Calculated properties

Task: estimate the LAK on r²SCAN geometries result for a Ga atom (bonded to 4 O; 3.22 Å from the defect) at interstitial H (charge -1; as H on metal; nearest metals Zn at 1.7 Å, Zn at 1.7 Å, Zn at 2.8 Å, Zn at 3.1 Å and Ga at 3.2 Å) in amorphous GaZnO_x (Ga/Zn = 1/1) (remark: such values missed their lab check; a learned potential made the glass; usually not the lowest form at this charge; the sign means little, as η is near 1).
Answer: quadrupole interaction constant C_Q of the ⁷¹Ga nucleus -15.8 MHz

Q: What does ωB97X-D3(BJ) give for the gas-phase protolysis SiH2FI + HF → SiH2F2 + HI?
A: The d(Si-I) for the reacting bond of reactant 1 is 2.41 Å, the BO_Mayer(Si–I) of the reacting bond in reactant 1 is 1.18, the Hirshfeld stockholder charge of the first reactant's silicon atom is 0.39 e, the H–F interatomic distance for the bond undergoing reaction in the second reactant is 0.93 Å and the Mayer bond order of the reacting H-F bond in the second reactant is 0.97.

Task: estimate the r²SCAN ΔSCF result for a C atom (bonded to 5 Ti at 2.02 to 2.12 Å and 1 La at 2.60 Å; bonded to the added La; 2.1 Å into the electrode from the electrode's outer plane) at La on Ti's site (0.5 Å outside the electrode's outer plane) in a stack of Ti3AlC(001)/m-HfO2(001)/Ti3AlC(001) stack (remark: atoms' shifts narrowly missed their lab check; one small model of the interface; atoms move off their sites; the stack's own moments are left out).
Answer: C 1s core-electron binding energy (CEBE) from the Fermi level, with one-line calibration to experiment 281.79 eV and C 1s core-level shift relative to the mean binding energy inside the defect-free electrode -0.19 eV

Task: estimate the rev-vdW-DF2//r²SCAN+rVV10 result for the removal of one surface atom as H2O(g) on rearranged form of amorphous Al2O3 with OH, after adsorbing 0.9 HCl per nm² (1.11 nm² cell) (remark: not checked against measurements; a rebuilt layer, which a real surface needn't reach; an upper bound; one patch of a glass that a learned potential made).
Answer: removal energy at the easiest site found, with any ligands taken from the surface 1.12 eV

Q: What does DFT (r2SCAN) give for an In atom (bonded to 6 O; 2.42 Å from the defect) at an O vacancy holding two H (charge +2; as one H on metal and a hydroxyl; the missing O was bonded to 4 In; nearest metals In at 2.0 Å, In at 2.3 Å, In at 2.4 Å, In at 2.9 Å and In at 4.0 Å) in amorphous In2O3 (a-In2O3) (remark: such values missed their lab check, which had only other elements; a learned potential made the glass)?
A: The C_Q(¹¹⁵In) is 244 MHz and the asymmetry parameter η of the electric field gradient tensor is 0.66.

Q: What does DD-PBE0 on HSE06 geometries give for a boron-for-gallium substitution paired with a vacant gallium site in GaAs (charge 0, spin 3/2, about Cs symmetry, nucleus: As with 3 Ga at 2.45 to 2.46 Å, 4.33 Å from the atom with the most spin) (remark: the ground state is unsure)?
A: The Voronoi spin population of the atom is 0.511 electrons.

Task: estimate the B3LYP-D4/C-PCM result for the second transition state in the aqueous cleavage of the B-O bond of B(OH)2-OSi(OH)3 (a cluster model of borosilicate glass) by HF2⁻ (no further explicit waters, etchant at 1 mol/L, associative path; at this point: B-O breaks and H transfer).
Answer: length of the B–O bond to the leaving group 2.241 Å and absolute value of the imaginary frequency 154 cm-1

Task: estimate the DFT (r2SCAN) result for Ar migration by the interstitial mechanism in TiAl (P4/mmm) (at the highest saddle for diffusion in three dimensions, Ar next to 3 Ti and 3 Al, host Al displaced off the lattice sites) (remark: run without spin, though r2SCAN would give the crystal moments).
Answer: nearest Ar–Ti separation 2.18 Å, nearest Ar–Al separation 2.24 Å, distance from Ar to the nearest ideal Al lattice site (vacant) 1.39 Å and jump length λ of the argon atom 1.53 Å

Q: What does RPBE ΔSCF on r²SCAN+rVV10 geometries give for an N atom (in C3H9AlN; bonded to 3 C and Al) of reacted AlH3(NMe3) (split into C3H11AlN (on Ir and O) and H (on Ir)) on Ir(111), with a quarter layer of O in fcc hollows (2×2) (coverage 0.98 per nm²) (remark: not checked against measurements; other products may be lower; the hole is probably overscreened in this small cell)?
A: The core-level N 1s binding-energy shift (relative to N bonded to 3 C and Al in gaseous AlH3(NMe3), after adding the adsorbate-free surface's work function) is 0.62 eV.

Q: What does rev-vdW-DF2 give for the reaction SiHCH3* → SiCH3* + H* on Si/Ti-terminated C54-TiSi2(131) (axes a < b < c) (remark: not checked against measurements)?
A: The surface reaction energy ΔE, each adsorbate in its own cell is 0.08 eV.

Q: What does r²SCAN with HSE06 band edges give for interstitial Ti in ceria (CeO2) (Fm-3m) (remark: a lower state may be missing; a further charge may be stable)?
A: The lowest stable charge state is 1 e.

Q: What does hybrid DFT (HSE06) give for a sulfur substitutional paired with a zinc substitutional in Si (lowest-energy structure taken separately for each charge)?
A: The isotropic elastic dipole in charge state 0 (positive for lattice expansion) is 0.7 eV.